Computed values

DFT-r2SCAN run on single layer of SnS-type SnS, relaxed from an initially polar configuration at a biaxial strain of -4% (remark: not checked against measurements) finished: 2D stress along the armchair axis (positive if tensile) = -1.32 N/m, 2D stress along the zigzag axis (positive if tensile) = -2.61 N/m
r2SCAN+rVV10 run on a-Al2O3 with OH coverage of 7.2 nm⁻², C atom (bonded to 2 H and 2 C; one of 2 alike) of intact adsorbed BuNH2, adsorbate coverage of 0.90 per nm² (remark: one small patch, and a learned potential made the glass; the surface is metastable, as it has a lower form) finished: shortest bond length C-H = 1.09 Å, longest bond length C-H = 1.10 Å, shortest bond length C-C = 1.52 Å, longest bond length C-C = 1.53 Å, height above the adsorbate-free surface's top heavy atom = 0.7 Å
RPBE on PBEsol geometries run on Ru (P63/mmc), Ti on Ru's site at the basal ⟨a⟩ edge dislocation, Burgers vector 1/3⟨11-20⟩, line along ⟨1-100⟩, glide plane (0001), one defect per 9.3 Å of line (remark: the same calculation in r2SCAN missed its lab check in other metals) finished: binding energy to the dislocation (positive if they attract) = 1.09 eV
HSE06 on r2SCAN+rVV10 geometries run on vacuum-separated HfO2 (110) slab containing 6 cation planes and constructed from the tetragonal structure (space group P42/nmc), orientation given for a 3.6 × 3.6 × 5.2 Å bulk cell, each surface carrying 1 adsorbed HF per 26 Å² (remark: not checked against measurements; it may have no barrier to the lower form; sensitive to the arrangement of H; only metastable; the k-mesh can miss a band edge) finished: ionisation energy (mean of both faces) = 8.52 eV, electron affinity (mean of both faces) = 2.76 eV, computed band gap (counting any surface states) = 5.8 eV
DFT-r2SCAN run on nickel monosilicide (Pnma), freestanding 0.56-nm-thick (001)-oriented thin film, atomic layers: 8, termination: Si on Ni (both surfaces), as-cut outer layer spacing: 0.59 Å (remark: not checked against measurements) finished: excess energy over the bulk crystal (0 K) = 0.539 eV/atom, excess energy per nominal surface area (0 K) = 2.02 J/m²
LDA on r2SCAN+rVV10 geometries run on ferroelectric o-phase (Pca21) Hf0.5Zr0.5O2 (001) layer between two grounded Mo (110) contacts, 8 cation planes thick, ordered alloy, bcc Mo strained to fit the film, single domain, polarization counted from cubic fluorite, with Si in place of all the outermost cations at its top interface, polarized away from the top interface (remark: the same calculation in HSE06 missed its lab check) finished: electron barrier (interface that the polarization points away from) = 1.22 eV, electron barrier (interface that the polarization points toward) = 1.19 eV, hole barrier (interface that the polarization points away from) = 2.81 eV, hole barrier (interface that the polarization points toward) = 2.84 eV
HSE06 on r2SCAN geometries run on amorphous InGaZnO4 with a low mass density of 5.53 g cm⁻³, O atom (bonded to 4 In; 2.97 Å from the defect) at an O vacancy holding two H (charge +2; as one H on metal and a hydroxyl; the missing O was bonded to 2 In and 2 Zn; nearest metals In at 1.9 Å, In at 2.1 Å, Zn at 2.4 Å, Zn at 3.1 Å and Ga at 3.6 Å) (remark: such values missed their lab check; a learned potential made the glass) finished: quadrupole coupling C_Q of ¹⁷O = 2.17 MHz
r2SCAN with semicore states run on amorphous indium gallium zinc oxide with an atomic ratio of In:Ga:Zn = 5:1:6, In atom (bonded to 6 O at 2.10 to 2.25 Å), non-defective cell, melt-quench realization 1 (remark: such values missed their lab check, which had only other elements; a learned potential made the glass) finished: quadrupole coupling C_Q of ¹¹⁵In = -101 MHz
DFT (LDA) run on polar orthorhombic (Pca21) Hf0.5Zr0.5O2 with Ba on 3.12% of the cation sites and compensating vacancies on 1.56% of the O sites, (111) film, biaxial strain ε = -3%, one quasi-random cation arrangement in a Zr16Hf15BaO63 cell (remark: not checked against measurements) finished: lattice constant a = 5.150 Å, lattice constant b = 4.949 Å, lattice constant c = 4.983 Å
PBE0-D3(BJ)//ωB97X-D3(BJ) run on the gas-phase dissociative electron attachment e⁻ + AlH2(OMe) → AlH(OMe) + H⁻ (remark: not checked against measurements) finished: thermochemical threshold energy at 0 K = 2.78 eV
r2SCAN-D4//ωB97X-D3(BJ) run on polar dissociation of an isolated SiHF2Br molecule to SiF2Br⁺ and H⁻ by electron impact (remark: not checked against measurements) finished: thermochemical threshold energy at 0 K = 11.69 eV
rev-vdW-DF2//r2SCAN+rVV10 run on Cu2O(100) surface bearing 5.6 bridging OH groups per nm², representing the native oxide of copper, reaction HfCl4 → HfCl3* + Cl* at a full inhibitor layer of (dimethylamino)trimethylsilane (bound by SiMe3(NMe2) + H* → SiC3H9* + C2H7N; 2.8 per nm²), less one molecule per cell,, 1.43 nm² supercell (remark: not checked against measurements; from a constrained structure, not a true saddle) finished: transition-state energy (relative to the separated reactants) = -0.91 eV, activation barrier (from the adsorbed state) = 0.42 eV, shift of the transition-state energy by the inhibitor (inhibited less uninhibited surface, each at its best site) = -0.10 eV
DFT-r2SCAN run on alpha-quartz silicon(IV) oxide (P3221), H-Mg pair (H_i–Mg_Si), μ_tot(q = 0) = 1 μB, μ_tot(q = -1) = 0 μB (remark: such energies were too low in their lab check) finished: vertical emission energy if radiative (electron capture at charge 0) = 4.33 eV, vertical photoionization energy (electron release from charge -1) = 6.02 eV, vertical emission energy if radiative (hole capture at charge -1) = 0.59 eV, vertical photoionization energy (hole release from charge 0) = 2.28 eV
DFT-r2SCAN run on monoclinic (P21/c) Hf0.5Zr0.5O2 with Sc on 6.25% of the cation sites and compensating vacancies on 1.56% of the O sites, clamped to the polar phase's (001) plane at -2% biaxial strain, in its own lowest orientation, one quasi-random Hf15Zr15Sc2O63 cell (remark: not checked against measurements) finished: mean static permittivity (at fixed strain) = 17.7, static permittivity normal to the film (at fixed strain, with its long axis along the film's normal and its twofold axis in the film's plane) = 15.5, mean optical permittivity = 4.69, lowest principal static permittivity (at fixed strain) = 15.1, middle principal static permittivity (at fixed strain) = 18.7, highest principal static permittivity (at fixed strain) = 19.2
DD-RSH-CAM run on gallium(III) antimonide, Mo at the Ga position (remark: an unsure finite-size correction) finished: zero phonon line (hole capture at charge -1) = 0.68 eV, relaxation energy (hole capture at charge -1) = 0.14 eV, mean phonon energy (hole capture at charge -1) = 18 meV, lower bound on the Huang Rhys factor (hole capture at charge -1) = 7.6, classical barrier to nonradiative capture (hole capture at charge -1) = 0.52 eV, emission peak if radiative (hole capture at charge -1) = 0.54 eV
scalar-relativistic LDA run on an isolated pair of neutral B and I atoms, lowest electronic state found, relative to the separate atoms (remark: not checked against measurements) finished: interaction energy (0.5 Å apart) = 595.1 eV, interaction energy (0.6 Å apart) = 346.0 eV, interaction energy (0.7 Å apart) = 209.1 eV, interaction energy (0.8 Å apart) = 132.4 eV, interaction energy (0.9 Å apart) = 86.85 eV, interaction energy (1 Å apart) = 57.32 eV
detailed balance with unit sticking on RPBE//rev-vdW-DF2 run on CH3Br on Mo(321) (remark: the same calculation in rev-vdW-DF2 missed its lab check on binding energies) finished: log10 of the desorption rate constant in s⁻¹ (200 °C) = 11.1, log10 of the desorption rate constant in s⁻¹ (300 °C) = 11.7, log10 of the desorption rate constant in s⁻¹ (400 °C) = 12.1
optB88-vdW//rev-vdW-DF2 run on CH3C(O)CHC(O)CHO on Cu(111) (remark: the same calculation in rev-vdW-DF2 missed its lab check) finished: formation energy (against CH4(g), H2O(g) and H2(g)) = 6.56 eV
ωB97X-D3(BJ) run on pre-reaction adduct for gas-phase formation of Hf(OC6H5)I3 and HI from HfI4 and C6H5OH, singlet; second reactant: a molecular model of a phenolic hydroxyl; surface modeled: an oxidised carbon mask, or a resist finished: Hf-I distance (bond that the reaction breaks) = 2.71 Å, Hf-I Mayer bond order (bond that the reaction breaks) = 1.01, H-O distance (bond that the reaction breaks) = 0.97 Å, H-O Mayer bond order (bond that the reaction breaks) = 0.90, Hf-O distance (bond that the reaction forms) = 2.35 Å, Hf-O Mayer bond order (bond that the reaction forms) = 0.30
B2GP-PLYP-D3(BJ)//ωB97X-D3(BJ) run on gaseous Ir(Me-amd)2, name: bis(N,N'-dimethylacetamidinato)iridium (remark: not checked against measurements; a ground state's spin is unsure) finished: adiabatic ionization energy = 5.64 eV
rev-vdW-DF2//r2SCAN+rVV10 run on clean Si(001)-2×1, strained by +3.0% in its plane, reaction Sn (second layer) + Si (top layer) → Sn (top layer) + Si (second layer) (direct exchange between the top two layers; the two bonded atoms swap places directly, with no adatom or vacancy to help), 2.51 nm² cell (remark: not checked against measurements) finished: reaction energy = -0.50 eV, reaction energy (to the product, at the best site found) = -0.61 eV
DFT-r2SCAN run on amorphous ternary oxide containing gallium and zinc in a mole ratio of 1 to 2, O atom (bonded to 4 Zn; 2.94 Å from the defect) at an O vacancy holding one H (charge +1; as H on metal; the missing O was bonded to 1 Ga and 3 Zn; nearest metals Ga at 1.8 Å, Zn at 1.9 Å, Zn at 2.4 Å, Zn at 3.0 Å and Zn at 3.2 Å) (remark: such values missed their lab check; a learned potential made the glass) finished: quadrupole coupling C_Q of ¹⁷O = 2.26 MHz, field-gradient asymmetry η = 0.25
LC-ωPBE-D3(BJ)/SMD//B3LYP-D4 run on aqueous cleavage of the Si-O bond of Si(OSi(OH)3)2(OH)-OSi(OH)3 (a cluster model of SiO2) by HF2⁻, microsolvated by 3 extra waters, 1 mol/L etchant, associative route (remark: this method missed its lab check) finished: Gibbs energy barrier at 25 °C (largest rise from the reactants or any minimum reached first) = 52.5 kJ/mol, log10 of the Eyring rate per bond in s⁻¹ (25 °C, 1 mol/L of etchant) = 3.6
r2SCAN-D4/SMD//B3LYP-D4 run on B(OH)2-OSi(OH)3 + H3PO4 reaction in water (B–O cleavage, borosilicate glass cluster model), plus 3 explicit H2O, etchant conc. 1 M, proceeding associatively on a path other than the lowest found (remark: this method missed its lab check) finished: Gibbs energy barrier at 25 °C (largest rise from the reactants or any minimum reached first) = 43.8 kJ/mol